LaCuZnAl2 (I-4m2), on the lattice of LaAuZnAl2 by GGA-PBEsol -> resistivity times mean free path, ρλ (along c) 11.69 10⁻¹⁶ Ω m²
VMnIn2 (F-43m) by DFT-LDA (remark: doubtful) -> net moment 0.13 μB/atom
KGaH (R-3m) by GGA-PBEsol -> bulk modulus 21 GPa
MgCaTe2 (P4/mmm) by DFT-LDA -> bulk modulus 48 GPa
chalcopyrite AgAlS2 (I-42d), +2.4% biaxial strain in the (001) plane by r2SCAN meta-GGA -> lattice constant a 5.860 Å, lattice constant c 9.968 Å, density 3.861 g/cm³, mean distance to the nearest neighbour 2.345 Å, shortest distance from Ag to its first shell of neighbours 2.594 Å, longest distance from Ag to its first shell of neighbours 2.594 Å; vs expt.: unstrained AgAlS2 (chalcopyrite, I-42d): a = 5.707, c = 10.28 Å (298 K), density = 3.94 g/cm³
double perovskite NaLa2TaO6, -0.8% biaxial strain in the (010) plane by HSE06 hybrid DFT -> calculated band gap 5.70 eV
SnFe3Ge2 (P6/mmm) by r2SCAN+rVV10 -> net moment 1.09 μB/atom
SrHSCl (P63mc) by r2SCAN meta-GGA (remark: doubtful: it relaxed to a cell whose proportions differ from the given one's by over 8%) -> energy of formation -1.70 eV/atom